1. Ca3Ag3SbPAs (space group P-6): AM05 (remark: doubtful: it includes the strain energy of another functional's geometry) energy of mixing from Ca3Ag3P2As and Ca3Ag3Sb2As in the P31m structure 11.94 meV/atom